DFT results

compound	symmetry	functional	remark	direct optical absorption onset E_onset at 1 μm⁻¹ [eV]	calculated absorption onset relative to the band gap [eV]	direct optical absorption onset E_onset at 10 μm⁻¹ [eV]	absorption coefficient at 589 nm from direct transitions [per μm]	ideal solar cell efficiency for a 0.5 μm thick absorber with direct absorption only [%]
phase III sodium sulfate	-	r²SCAN shifted to the HSE06 gap	-	8.56	1.46	9.31	0.00	0.0
CdYKSe3	Cmcm	r²SCAN+rVV10 shifted to the HSE06 gap	-	3.07	0.07	3.49	0.00	3.8
AlMgF5	P212121	r²SCAN shifted to the HSE06 gap	-	9.91	0.17	10.57	0.00	0.0
Dy2O2S	P-3m1	r²SCAN shifted to the HSE06 gap	4f levels left out	4.79	0.70	5.50	0.00	0.0
PrP5O14	P21/c	r²SCAN shifted to the HSE06 gap	4f levels left out	8.08	0.54	8.54	0.00	0.0
CsRb2LaBr6	P21/c	r²SCAN+rVV10 shifted to the HSE06 gap	-	5.81	0.10	5.90	0.00	0.0
Rb2PtCl2F4	I4/mmm	r²SCAN shifted to the HSE06 gap	-	4.49	1.00	5.17	0.00	0.0
C12H12MnN10O2	P21/c	r²SCAN+rVV10 shifted to the HSE06 gap	-	4.97	1.80	5.18	0.00	0.6